First-principles data

Within DFT-HSE06, WAg3 (Pmmm) is found to have a lowest optical phonon at the zone centre (negative if imaginary) of 50.93 cm⁻¹.

B19 TiPt (Pmma) (+3% uniaxial strain along [001]) was studied in MEAM (force field), where its lowest optical phonon at the zone centre (negative if imaginary) equals 100.1 cm⁻¹.

BaB2C2 (I4/mcm) was studied in PET-OMAD-S (machine-learned potential), where its lowest optical phonon at the zone centre (negative if imaginary) equals 102.7 cm⁻¹, its mean lattice thermal conductivity at 300 K equals 34.41 W/(m K), its lattice thermal conductivity across the c axis at 300 K equals 45.41 W/(m K), its lattice thermal conductivity along the c axis at 300 K equals 12.42 W/(m K) and its mean lattice thermal conductivity at 300 K with a single isotope of each element equals 37.74 W/(m K).

Within SevenNet-l3i5 (machine-learned potential), ZrAl2 (P6/mmm) is found to have a lowest optical phonon at the zone centre (negative if imaginary) of 159.4 cm⁻¹.

chalcopyrite MgSiAs2 (I-42d) (-3% biaxial strain in the (001) plane) was studied in DFT (LDA), where its lowest optical phonon at the zone centre (negative if imaginary) equals 65.20 cm⁻¹.

Within DFT-PBEsol, YScInN3 (I4mm) is found to have a lowest optical phonon at the zone centre (negative if imaginary) of 107.8 cm⁻¹.

ordered Na0.8Li0.2I (Immm) was studied in DFT-r2SCAN (remark: doubtful: two programs disagree under PBEsol), where its lowest optical phonon at the zone centre (negative if imaginary) equals -70.74 cm⁻¹.

SrRuTeO6 (P312) was studied in DFT-PBEsol, where its lowest optical phonon at the zone centre (negative if imaginary) equals 124.4 cm⁻¹.

Mg2Hg4Se5S (Cm) was studied in DFT-PBEsol, where its lowest optical phonon at the zone centre (negative if imaginary) equals 22.94 cm⁻¹.

Nb5Hf (C2/m) was studied in DFT-r2SCAN, where its lowest optical phonon at the zone centre (negative if imaginary) equals 89.16 cm⁻¹.

YZrAl4 (F-43m) was studied in DFT-PBEsol, where its lowest optical phonon at the zone centre (negative if imaginary) equals 155.7 cm⁻¹.

Sr2RuGa (R3m) was studied in rev-vdW-DF2, where its lowest optical phonon at the zone centre (negative if imaginary) equals 74.27 cm⁻¹.